r²SCAN+rVV10 run on a-SrTiO₃, reaction Sr-O + HCl → Sr-Cl + H-O of one molecule with one Sr-O bond, one 2.59-Å bond chosen as typical, the Sr under attack bonded to 7 O, the departing O to 1 Ti and 3 Sr at 89°, 97° and 110° to that bond, before the molecule approaches (remark: a learned potential made the glass) finished: QTAIM charge of the attacked Sr center = 1.63 e, partial charge (Bader) on the leaving O = -1.30 e